Cr<sub>2</sub>CO [No. 63] was studied in PBEsol (remark: doubtful: the cells may be in different spin or electronic states, so their differences needn't come from the stated change), where its total magnetic moment per atom equals 0.61 μ_B/atom.

A (10-10) film of Fe<sub>3</sub>Sn (thickness t ≈ 9 Å) was studied in r²SCAN, where its total magnetic moment per atom equals 1.90 μ_B/atom.

The (100) surface of CoPd3Ni4 [I4/mmm] (5.5 Å film) was studied in HSE06 (remark: doubtful: the cells may be in different spin or electronic states, so their differences needn't come from the stated change), where its total magnetic moment per atom equals 0.86 μ_B/atom.

Within r²SCAN, Co<sub>8</sub>Si [No. 139] is found to have a total magnetic moment per atom of 1.54 μ_B/atom.

Within r²SCAN, the (100) PuRu<sub>2</sub>Si<sub>2</sub> surface [No. 139] (4.1 Å thick film) is found to have a total magnetic moment per atom of 0.95 μ_B/atom.

Within PBEsol, the (110) Mn<sub>2</sub>CoZn surface [No. 216] (4.0 Å thick film) is found to have a total magnetic moment per atom of 2.17 μ_B/atom.

BaSrCaRuO<sub>6</sub> [No. 216] was studied in HSEsol (remark: not the ground state), where its total magnetic moment per atom equals 0.20 μ_B/atom.

Within r²SCAN, the (110) FePt<sub>4</sub>Pd surface [No. 123] (5.8 Å thick film) is found to have a total magnetic moment per atom of 0.74 μ_B/atom.

Within mTASK, KRbReBr<sub>6</sub> [No. 216] (remark: not the ground state) is found to have a total magnetic moment per atom of 0.33 μ_B/atom.

the (010) Fe<sub>5</sub>Ir surface [No. 65] (17.3 Å thick film) was studied in HSE06, where its total magnetic moment per atom equals 2.69 μ_B/atom.

The (0001) surface of Ti2Pd2Sn [R-3m] (9.5 Å film) was studied in vdW-DF, where its total magnetic moment per atom equals 0.08 μ_B/atom.

MnFeAu<sub>4</sub>Ag<sub>12</sub> [No. 2] was studied in HSE06, where its total magnetic moment per atom equals 0.45 μ_B/atom.

Within r²SCAN, a (001) film of YMnGe (≈14-Å-thick layer with the outermost Y substituted by Mg, indices in the ordered crystal's lattice basis) is found to have a total magnetic moment per atom of 0.99 μ_B/atom.

Within r²SCAN, Mn2FePt4Ni4 [Immm] is found to have a total magnetic moment per atom of 1.38 μ_B/atom.

A (100) film of CaPt<sub>2</sub>Ga<sub>2</sub> (≈8-Å-thick layer with the outermost Ca substituted by Eu, indices in the ordered crystal's lattice basis) was studied in PBEsol, where its total magnetic moment per atom equals 0.71 μ_B/atom.

Within HSE12s, Y<sub>3</sub>Co<sub>2</sub>Ni [No. 123] is found to have a total magnetic moment per atom of 0.27 μ_B/atom.